r2SCAN gives a (101) slab of CaCu8As4 (calcium copper arsenide) (I4/m, tetragonal) (film 10.7 angstroms in thickness) a surface energy of 1.03 J/m².
HSE06 predicts that the Mg-Ta-Ti-Os compound Mg3Ta2TiOs6 (Cmmm, orthorhombic) has an atomic volume of 15.1 Å3/atom.
PBEsol gives the La-Ni-Bi compound La3NiBi (R-3m, rhombohedral) an electronic DOS in a window of about ±0.4 eV centered on the Fermi energy of 1.149 states/eV per atom.
r2SCAN+SOC predicts that ZrTa2 (Fd-3m) has an electronic DOS in a window of about ±0.4 eV centered on the Fermi energy of 1.708 states/eV per atom.
vdW-DF3-opt2 gives a sheet of Sb2S2Te (R3m) (2 layers) a calculated band gap of 0.29 eV.
r2SCAN+D3(BJ) predicts that GaAl4N2P3 (I-4m2, tetragonal) (remark: doubtful: the gap is so narrow that the bands may be inverted) has a directionally averaged hole effective mass (harmonic mean) of 0.324 m_0.
mBEEF gives a neutral tellurium-site vacancy in K2Cd2STe2 (C2/m, monoclinic) (cell size N_atoms = 28) a calculated maximum gap around the Fermi energy of 0.947 eV and a calculated energy separation between the highest filled and lowest empty states of 0.947 eV.
PET-MAD-S 1.6 (machine-learned potential) predicts that a (111) slab of Ra-Sn compound Ra2Sn (Fm-3m, cubic) (film 9.8 angstroms in thickness) has a surface energy of 0.28 J/m².
PBEsol predicts that gallium-site silicon (site 1 of 2) in ordered Ga0.75Al0.25P (C2221, orthorhombic) (1 out of 12) has a substitution energy E_sub of 1.32 eV.
r2SCAN+D3(BJ) predicts that a neutral lanthanum-site vacancy in LaHCl2 (R3m, rhombohedral) (supercell size: 28 atoms, reference: pure elements) (remark: doubtful: it includes the strain energy of another functional's geometry) has a formation energy of 8.97 eV.
r2SCAN gives Al2B6P2Sb5As (Cm) an electronic DOS in a window of about ±0.4 eV centered on the Fermi energy of 0.096 states/eV per atom.
r2SCAN gives tantalum-site zirconium (site 1 of 2) in Ta-Nb compound Ta3Nb4 (I4/mmm, tetragonal) (1 out of 15) a lattice parameter a of 3.312 Å, a c-axis length of 23.16 Å, an average of the 8 shortest interatomic distances from the doping site of 2.916 Å and a relative variation of the volume per atom of 0.641 %.
PBEsol gives a (001) slab of ScZrTe (scandium zirconium telluride) (P4/nmm, tetragonal) (film 7.9 angstroms in thickness) a surface energy of 1.19 J/m².
optB88-vdW gives a CsSnFBr2(010) slab (P21/m, monoclinic) (film 6.6 angstroms in thickness) (remark: doubtful: the cells may differ in a second way, such as a distortion that only some of them made, so their differences needn't come from the stated change) a CBM depth below vacuum of 2.34 eV.
SG4 predicts that sulfur-site chlorine in Sc4ZnS2 (scandium zinc sulfide) (P21/m, monoclinic) (1 out of 8) (remark: doubtful: it includes the strain energy of another functional's geometry) has a substitution energy E_sub of 1.40 eV.
LDA gives indium-site rhenium (site 1 of 2) in ε-InSe (P-6m2, hexagonal) (x_Re = 25%) (remark: doubtful) a net μ_spin per cell of 0.242 Bohr magnetons and a largest on-site spin moment of 0.130 Bohr magnetons.
rMS-RPBEl predicts that Mg6InAl (P4/mmm) (remark: doubtful: it includes the strain energy of another functional's geometry) has an enthalpy of formation of -0.04 eV/atom.
PET-OMAD-S (machine-learned potential) gives GaAl2As3 (gallium aluminum arsenide) (Pmn21, orthorhombic) (remark: without LO-TO splitting) a highest phonon wavenumber at q = 0 (without LO–TO splitting) of 365 cm-1.
r2SCAN+D3(BJ)-ATM predicts that sulfur-site phosphorus (site 5 of 5) in Hf2Zr2S5Se3 (P3m1, trigonal) (1 out of 15) (remark: doubtful: the cell isn't fully relaxed) has a net μ_spin per cell of 1 Bohr magnetons and a largest on-site spin moment of 0.335 Bohr magnetons.
HISS predicts that a (010) slab of MgCdZn2Se4 (magnesium cadmium zinc selenide) (Cm, monoclinic) (film 4.1 angstroms in thickness) has an ionization potential of 6.87 eV.
r2SCAN predicts that indium-site lead in Hf-Pd-In compound HfPd2In (P4/mmm, tetragonal) (+1.6% biaxial strain in the (001) plane (indexed on the ordered cell), 1 in 8) has an electronic DOS in a window of about ±0.4 eV centered on the Fermi energy of 0.453 states/eV per atom.
LAK predicts that a neutral platinum-on-magnesium antisite defect (next to 8 Mg and 2 Pt) in Sr-Mg-Pt compound SrMg11Pt (P-1, triclinic) (cell size N_atoms = 26) has an electronic DOS in a window of about ±0.4 eV centered on the Fermi energy of 0.456 states/eV per atom.
HSE06 gives a neutral phosphorus-site vacancy (site 5 of 5) in In5Al2N2P5 (Imm2, orthorhombic) (supercell size: 28 atoms, reference: pure elements) (remark: doubtful: it includes the strain energy of another functional's geometry) a formation energy of 2.34 eV.
BEEF-vdW gives Lu3ScH4O4Se4 (Cm) a m_e* of 1.45 m_0.